DFT results

amorphous Ge50Sn12Te38 was studied in r2SCAN+rVV10 (remark: a learned potential made the glass; its conductivities tend to be high), where its minimum thermal conductivity at 300 K (Cahill-Pohl model) equals 0.36 W/(m K), its high-temperature limit of the Cahill-Pohl minimum thermal conductivity equals 0.36 W/(m K), its compressional wave velocity equals 2.94 km s⁻¹ and its S-wave velocity equals 1.64 km s⁻¹.

amorphous Ta-Bi-O (cation ratio Ta:Bi = 59:41) was studied in r2SCAN+rVV10 (remark: a learned potential made the glass), where its minimum thermal conductivity at 300 K (Cahill-Pohl model) equals 0.61 W/(m K), its high-temperature limit of the Cahill-Pohl minimum thermal conductivity equals 0.63 W/(m K), its compressional wave velocity equals 3.32 km s⁻¹ and its S-wave velocity equals 1.78 km s⁻¹.

Within r2SCAN+rVV10, amorphous Hf26.4Sc14.2O29.7N29.7 (remark: a learned potential made the glass) is found to have a minimum thermal conductivity at 300 K (Cahill-Pohl model) of 0.98 W/(m K), a high-temperature limit of the Cahill-Pohl minimum thermal conductivity of 1.1 W/(m K), a compressional wave velocity of 5.31 km s⁻¹ and a S-wave velocity of 2.81 km s⁻¹.

amorphous Hf-Si-Bi-O (cation ratio Hf:Si:Bi = 67:18:15) was studied in r2SCAN+rVV10 (remark: a learned potential made the glass), where its minimum thermal conductivity at 300 K (Cahill-Pohl model) equals 0.80 W/(m K), its high-temperature limit of the Cahill-Pohl minimum thermal conductivity equals 0.87 W/(m K), its compressional wave velocity equals 4.25 km s⁻¹ and its S-wave velocity equals 2.26 km s⁻¹.

Within r2SCAN+rVV10, amorphous ITO (Sn:In = 60:40) (remark: a learned potential made the glass) is found to have a minimum thermal conductivity at 300 K (Cahill-Pohl model) of 0.92 W/(m K), a high-temperature limit of the Cahill-Pohl minimum thermal conductivity of 1.0 W/(m K), a compressional wave velocity of 5.06 km s⁻¹ and a S-wave velocity of 2.59 km s⁻¹.

amorphous Hf-Al-Si-O (cation ratio Hf:Al:Si = 36:33:31) was studied in r2SCAN+rVV10 (remark: a learned potential made the glass), where its minimum thermal conductivity at 300 K (Cahill-Pohl model) equals 1.0 W/(m K), its high-temperature limit of the Cahill-Pohl minimum thermal conductivity equals 1.1 W/(m K), its compressional wave velocity equals 5.29 km s⁻¹ and its S-wave velocity equals 2.85 km s⁻¹.

amorphous ITO (Sn:In = 72:28) was studied in r2SCAN+rVV10 (remark: a learned potential made the glass), where its minimum thermal conductivity at 300 K (Cahill-Pohl model) equals 0.94 W/(m K), its high-temperature limit of the Cahill-Pohl minimum thermal conductivity equals 1.0 W/(m K), its compressional wave velocity equals 5.07 km s⁻¹ and its S-wave velocity equals 2.62 km s⁻¹.

amorphous germanium-silicon-tellurium-selenium (46 at.% Ge, 15 at.% Si, 5 at.% Te and 34 at.% Se) was studied in r2SCAN+rVV10 (remark: a learned potential made the glass; its conductivities tend to be high), where its minimum thermal conductivity at 300 K (Cahill-Pohl model) equals 0.43 W/(m K), its high-temperature limit of the Cahill-Pohl minimum thermal conductivity equals 0.45 W/(m K), its compressional wave velocity equals 3.32 km s⁻¹ and its S-wave velocity equals 1.89 km s⁻¹.

Within r2SCAN+rVV10, amorphous Hf17.6Mg15.3Zr6.3O56.6N4.3 (remark: a learned potential made the glass) is found to have a minimum thermal conductivity at 300 K (Cahill-Pohl model) of 1.0 W/(m K), a high-temperature limit of the Cahill-Pohl minimum thermal conductivity of 1.2 W/(m K), a compressional wave velocity of 5.39 km s⁻¹ and a S-wave velocity of 2.79 km s⁻¹.

Within r2SCAN+rVV10, amorphous (Al0.68Lu0.32)2O3 (remark: a learned potential made the glass) is found to have a minimum thermal conductivity at 300 K (Cahill-Pohl model) of 1.1 W/(m K), a high-temperature limit of the Cahill-Pohl minimum thermal conductivity of 1.3 W/(m K), a compressional wave velocity of 5.65 km s⁻¹ and a S-wave velocity of 3.08 km s⁻¹.

amorphous In80Zn20 oxide was studied in r2SCAN+rVV10 (remark: a learned potential made the glass), where its minimum thermal conductivity at 300 K (Cahill-Pohl model) equals 0.91 W/(m K), its high-temperature limit of the Cahill-Pohl minimum thermal conductivity equals 1.0 W/(m K), its compressional wave velocity equals 5.07 km s⁻¹ and its S-wave velocity equals 2.52 km s⁻¹.

amorphous Si76Ca24 oxynitride with 52% N was studied in r2SCAN+rVV10 (remark: a learned potential made the glass), where its minimum thermal conductivity at 300 K (Cahill-Pohl model) equals 1.3 W/(m K), its high-temperature limit of the Cahill-Pohl minimum thermal conductivity equals 1.7 W/(m K), its compressional wave velocity equals 7.46 km s⁻¹ and its S-wave velocity equals 4.26 km s⁻¹.

amorphous Hf46Si36Zr18 oxide was studied in r2SCAN+rVV10 (remark: a learned potential made the glass), where its minimum thermal conductivity at 300 K (Cahill-Pohl model) equals 0.91 W/(m K), its high-temperature limit of the Cahill-Pohl minimum thermal conductivity equals 1.0 W/(m K), its compressional wave velocity equals 4.83 km s⁻¹ and its S-wave velocity equals 2.58 km s⁻¹.

amorphous Zr-Ti-Bi-O (cation ratio Zr:Ti:Bi = 50:33:17) was studied in r2SCAN+rVV10 (remark: a learned potential made the glass), where its minimum thermal conductivity at 300 K (Cahill-Pohl model) equals 0.97 W/(m K), its high-temperature limit of the Cahill-Pohl minimum thermal conductivity equals 1.1 W/(m K), its compressional wave velocity equals 5.25 km s⁻¹ and its S-wave velocity equals 2.71 km s⁻¹.

amorphous germanium-tellurium-selenium (50 at.% Ge, 12 at.% Te and 38 at.% Se) was studied in r2SCAN+rVV10 (remark: a learned potential made the glass; its conductivities tend to be high), where its minimum thermal conductivity at 300 K (Cahill-Pohl model) equals 0.35 W/(m K), its high-temperature limit of the Cahill-Pohl minimum thermal conductivity equals 0.36 W/(m K), its compressional wave velocity equals 2.75 km s⁻¹ and its S-wave velocity equals 1.53 km s⁻¹.

Within r2SCAN+rVV10, amorphous Y-Zr-Si-Hf-O (cation ratio Y:Zr:Si:Hf = 66:18:9:7) (remark: a learned potential made the glass) is found to have a minimum thermal conductivity at 300 K (Cahill-Pohl model) of 0.97 W/(m K), a high-temperature limit of the Cahill-Pohl minimum thermal conductivity of 1.1 W/(m K), a compressional wave velocity of 5.56 km s⁻¹ and a S-wave velocity of 2.88 km s⁻¹.